Calculated properties

| Crystal | System | Method | Remark | log10 of the forward rate constant in s⁻¹ at 200 °C | log10 of the forward rate constant in s⁻¹ at 300 °C | log10 of the forward rate constant in s⁻¹ at 400 °C | log10 of the reverse reaction rate per site in s⁻¹ at unit coverages and 300 °C |
|---|---|---|---|---|---|---|---|
| decomposition of surface-bound CH3CH2OH to surface-bound CH2CH2OH and H on Ir(111) with 2.9 coadsorbed CH2CHCH2 per nm² | supercell area of 1.03 nm² | harmonic transition-state theory on rev-vdW-DF2 | this method missed its lab check on clean surfaces' barriers | 3.3 | 4.6 | 5.6 | 5.2 |